Task: estimate the MACE-MPA-0 (machine-learned potential) result for Nb8AgPd3 (space group C2/m).
Answer: bulk modulus 164 GPa

Task: estimate the PET-MAD-S 1.6 (machine-learned potential) result for BaB$_2$HfO$_6$ (space group R$\bar{3}$, rhombohedral).
Answer: bulk modulus 98 GPa

Task: estimate the DFT (PBEsol) result for ZrTiSb (zirconium titanium antimonide) (space group P4/nmm, tetragonal).
Answer: bulk modulus 128 GPa

Q: What does HSE06 hybrid DFT give for CaIrPtSi$_2$ (calcium iridium platinum silicide) (space group I$\bar{4}$m2, tetragonal)?
A: The bulk modulus is 154 GPa.

Q: What does MACE-MPA-0 (machine-learned potential) give for intermetallic Y$_2$Ir$_2$Cu (space group Immm, orthorhombic)?
A: The bulk modulus is 112 GPa.

Q: What does PET-OMAD-S (machine-learned potential) give for Ta$_2$GaC (tantalum gallium carbide) (space group R3m, rhombohedral)?
A: The bulk modulus is 193 GPa.

Task: estimate the MACE-MPA-0 (machine-learned potential) result for intermetallic ZrV$_2$Al$_2$ (space group P4/mbm, tetragonal).
Answer: bulk modulus 129 GPa

Task: estimate the rVV10 result for CoAsS$_4$ (space group C2/m, monoclinic).
Answer: bulk modulus 48 GPa

Q: What does PET-OMat-S (machine-learned potential) give for AgZn$_2$GaS$_4$ (silver zinc gallium sulfide) (space group I$\bar{4}$2m, tetragonal)?
A: The bulk modulus is 65 GPa.

Task: estimate the DFT (PBEsol) result for intermetallic PtPdAl$_2$ (space group Fm$\bar{3}$m, cubic).
Answer: bulk modulus 188 GPa

Q: What does DFT (PBEsol) give for Zr$_2$PdAs$_3$ (zirconium palladium arsenide) (space group P$\bar{4}$m2, tetragonal)?
A: The bulk modulus is 133 GPa.

Q: What does HISS+SOC give for NaCu$_2$VSe$_4$ (sodium copper vanadium selenide) (space group P$\bar{4}$2m, tetragonal)?
A: The bulk modulus is 19 GPa.

Task: estimate the MACE-MPA-0 (machine-learned potential) result for intermetallic MgIr$_2$ (space group Fd$\bar{3}$m, cubic).
Answer: bulk modulus 176 GPa

Task: estimate the DFT (PBEsol) result for Lu$_5$ScWO$_{12}$ (lutetium scandium tungsten oxide) (space group P1, triclinic).
Answer: bulk modulus 163 GPa

Task: estimate the DFT-LDA result for ZnHfN$_2$ (zinc hafnium nitride) (space group I$\bar{4}$2d, tetragonal).
Answer: bulk modulus 166 GPa

Task: estimate the DFT (PBEsol) result for intermetallic Pt$_2$CdGa (space group P4/mmm, tetragonal).
Answer: bulk modulus 179 GPa

Task: estimate the DFT (PBEsol) result for Fr$_2$MnI$_5$Cl (space group I4mm, tetragonal).
Answer: bulk modulus 10 GPa

Task: estimate the PET-MAD-S 1.6 (machine-learned potential) result for TaTiSi$_2$ (tantalum titanium silicide) (space group Amm2, orthorhombic).
Answer: bulk modulus 168 GPa

Q: What does DFT (PBEsol) give for intermetallic CoNiCuAl$_2$ (space group P3m1, trigonal)?
A: The bulk modulus is 151 GPa.

Task: estimate the PET-OMAD-S (machine-learned potential) result for intermetallic Hf$_2$PdPt$_3$Au$_2$ (space group C222, orthorhombic).
Answer: bulk modulus 206 GPa

Task: estimate the DFT (PBEsol) result for MoZr2TiN4 (space group Cmmm).
Answer: bulk modulus 293 GPa

Task: estimate the PET-MAD-S 1.6 (machine-learned potential) result for LaLuNSeF (space group C2/m, monoclinic).
Answer: bulk modulus 65 GPa

Q: What does PET-MAD-S 1.6 (machine-learned potential) give for Be$_2$Cd$_3$SeS$_4$ (space group Cm, monoclinic)?
A: The bulk modulus is 67 GPa.

Task: estimate the r2SCAN meta-GGA result for TlGeGaF$_6$ (space group P3, trigonal).
Answer: bulk modulus 21 GPa